Calculated properties

Y8O3N3 (space group C222) by r²SCAN => density of states N(E) averaged over approximately EF ± 0.4 eV 0.518 states/eV per atom, enthalpy of mixing ΔH_mix from the I4/mmm end members Y4N3 and Y4O3 -16.34 meV/atom
CaRhPtGa2 (space group P4/nmm) by HSE => calculated bandgap energy 0.0 eV
Sc3IrGa5 (space group P31m), neutral Ir antisite on the Sc site, 27-atom cell by GGA-PBEsol => density of states N(E) averaged over approximately EF ± 0.4 eV 0.389 states/eV per atom
LaScAl2 (space group P4/mmm), Zn incorporated on the Al sublattice, 12.5% Zn by r²SCAN => density of states N(E) averaged over approximately EF ± 0.4 eV 0.567 states/eV per atom
Ta3NbW4 (space group Pmmm) by MS-B86bl => density of states N(E) averaged over approximately EF ± 0.4 eV 0.740 states/eV per atom
Au3InSb2 (space group I4/mmm), (110) surface, 5.6 Å film by r²SCAN => E_surf 0.5 J m⁻²
NbIr3 (space group Pm-3m), W incorporated on the Nb sublattice, 1 in 8 by GGA-PBEsol => density of states N(E) averaged over approximately EF ± 0.4 eV 0.406 states/eV per atom
CdHg4STe4 (space group Imm2), (100) surface, 9.0 Å film by PET-OMat-S+D3(BJ) (machine-learned potential) => E_surf 0.3 J m⁻²
Cd2SnGeAs4 (space group I-42m), neutral interstitial Cu atom, 32-atom cell, from the pure elements by GGA-PBEsol => defect formation enthalpy ΔHf 0.7 eV
Ga3N2As (space group P63mc), Si incorporated on the Ga sublattice (next to 4 N), 1 in 24 by r²SCAN => unit-cell edge length a 3.443 angstrom, cell parameter along the c axis 17.20 angstrom, average distance from the dopant site to its 4 nearest neighbors 1.827 angstrom, ΔV/V (per-atom volumes) 0.139 %
Y2ScCu3 (space group P4/mmm) by HSE => density of states N(E) averaged over approximately EF ± 0.4 eV 0.545 states/eV per atom
Ti2AlC MAX phase (space group P63/mmc), S substituting for C, 1 in 8 by PBEsol+U => density of states N(E) averaged over approximately EF ± 0.4 eV 0.424 states/eV per atom
eta-Mn3N2(1 0 1) surface, 5.4 Å film by GGA-PBEsol (remark: not the ground state; doubtful) => work function Φ 4.3 eV
La3TiAlS7 (space group P63), Br substituting for S (site 3 of 3), 1 in 14 by HSE => M_tot per cell 5 μ_B, largest local magnetic moment (spin contribution) 1.625 μ_B
Mg3Au2Zn2 (space group Cmmm) by GGA-PBEsol => density of states N(E) averaged over approximately EF ± 0.2 eV 0.276 states/eV per atom, isotropic shear modulus μ (Hill approximation) 32.26 GPa, polycrystalline Young's modulus (Hill) 85.50 GPa, Poisson's ratio from the Hill-averaged bulk and shear moduli 0.325, vL (polycrystal) 3.852 km/s, transverse elastic wave velocity in the polycrystal 1.961 km/s
InSb-IV (space group Cmcm), Ag substituting for In (site 2 of 2), 1 in 12 by GAM => density of states N(E) averaged over approximately EF ± 0.4 eV 0.389 states/eV per atom
Co2PtNi3 (space group Amm2), neutral vacant Pt site, 36-atom cell, from the pure elements by GGA-PBEsol => defect formation enthalpy ΔHf 1.9 eV
Rb2SrSn2Se4(0 1 0) surface (space group C2/m), 6.3 Å film by HSE => calculated lowest direct bandgap 2.284 eV
HfZrCN (space group P3m1), Mo incorporated on the Hf sublattice (next to 6 C), 1 in 8 by r²SCAN => substitution energy 1.7 eV
Ta2Pt (space group I4/mcm) by PET-OMat-S (machine-learned potential) => volume per atom 18 Å³ per atom
Pb2CdS2Se(0 1 0) surface (space group P1), 4.2 Å film by HSE => E_vac − E_CBM 3.2 eV
Bi2Al4O9 (space group Pbam) by optB88-vdW => calculated widest gap in the density of states around EF 2.893 eV, calculated highest occupied to lowest unoccupied eigenvalue gap 2.893 eV
NaBH3(0 1 0) surface (space group P-1), 12.7 Å film by HSE => calculated lowest direct bandgap 5.327 eV
KGeF2Cl (space group P21/m), (010) surface, 11.7 Å film by HISS => ionization potential 7.1 eV